{"formula": "CaRh2In", "sg": "Fm-3m", "xc": "r2SCAN", "absorption of a small sphere in water (400 to 700 nm) [μm²/μm³]": 19, "absorption of a small sphere in water (700 to 1350 nm) [μm²/μm³]": 6.3}
{"formula": "Na₄Mn₃TiSe₈", "sg": "R-3m, No. 166", "xc": "r2SCAN", "computed band gap [eV]": 0.00}
{"formula": "BaSn₂", "sg": "I4₁/amd, No. 141", "xc": "r2SCAN", "absorption of a small sphere in water (400 to 700 nm) [μm²/μm³]": 18, "absorption of a small sphere in water (700 to 1350 nm) [μm²/μm³]": 8.5}
{"formula": "Ni₂CoSbO₆", "sg": "P1, No. 1", "xc": "r2SCAN+U", "electrons per atom (filled shells, Ni 3d)": 8.2, "band centre from the valence band top (filled shells, Ni 3d) [eV]": -2.56, "electrons per atom (filled shells, Co 3d)": 6.8, "band centre from the valence band top (filled shells, Co 3d) [eV]": -5.07, "electrons per atom (filled shells, Sb 5s)": 0.7, "band centre from the valence band top (filled shells, Sb 5s) [eV]": -8.50}
{"formula": "Ta2Se3", "sg": "C2/m", "xc": "r2SCAN", "magnetisation [T]": 0.014, "spin polarisation at Fermi level [%]": 12}
{"formula": "Au₂AgSn", "sg": "Fm-3m, No. 225", "xc": "r2SCAN", "mean Bader basin volume (Au) [Å³]": 21.1, "mean Bader basin volume (Ag) [Å³]": 16.6, "mean Bader basin volume (Sn) [Å³]": 18.2}
{"formula": "RhPd₂Bi", "sg": "P4/mmm, No. 123", "xc": "r2SCAN", "states at Fermi level with spin-orbit coupling [per eV per atom]": 0.37}
{"formula": "KVPS5", "sg": "C2/m", "xc": "r2SCAN+rVV10 shifted to the HSE06 gap", "refractive index at 589 nm (at 36° from a)": 2.44, "refractive index at 589 nm (at 45° from c)": 2.54, "refractive index at 589 nm (along b)": 2.63}
{"formula": "Sr₂IrPt₃Sb₄", "sg": "P-4m2, No. 115", "xc": "r2SCAN", "interband ε2 (0.5 eV)": 39, "interband ε2 (0.75 eV)": 32, "interband ε2 (1 eV)": 27, "interband ε2 (1.25 eV)": 23, "interband ε2 (1.5 eV)": 20, "interband ε2 (2 eV)": 11}
{"formula": "TiNb₁₄Mo", "sg": "Cmmm, No. 65", "xc": "r2SCAN", "mean Bader charge (Ti) [e]": 0.93, "mean Bader charge (Nb) [e]": -0.01, "mean Bader charge (Mo) [e]": -0.85}
{"formula": "Y₂Ni₃ZnGa₄", "sg": "P-4m2, No. 115", "xc": "r2SCAN", "absorption of a small sphere in water (400 to 700 nm) [μm²/μm³]": 24, "absorption of a small sphere in water (700 to 1350 nm) [μm²/μm³]": 5.5}
{"formula": "PdCu14Zn", "sg": "Amm2", "xc": "r2SCAN", "states at the Fermi level per eV per atom of its element (Pd 4d)": 0.16, "states at the Fermi level per eV per atom of its element (Cu 3d)": 0.091, "states at the Fermi level per eV per atom of its element (Zn 3d)": 0.007}
{"formula": "FeAlF₆", "sg": "P-31c, No. 163", "xc": "r2SCAN+U", "shear modulus [GPa]": 55.8, "Young's modulus [GPa]": 128, "Poisson ratio": 0.14, "density [g/cm³]": 3.71, "hydrostatic bulk modulus [GPa]": 56.8, "universal anisotropy index": 0.69}
{"formula": "La₄IrPt", "sg": "C2/c, No. 15", "xc": "r2SCAN", "resistivity times mean free path along worst axis [×10⁻¹⁶ Ω m²]": 28.4}
{"formula": "CaGe₇N₁₀", "sg": "Pc, No. 7", "xc": "r2SCAN", "mean electron mass [electron masses]": 0.30}
{"formula": "Ti₂MoPt", "sg": "P4/mmm, No. 123", "xc": "r2SCAN", "colour CIELAB (L*)": 83, "colour CIELAB (a*)": 3, "colour CIELAB (b*)": 5, "colour CIELAB (C*)": 5}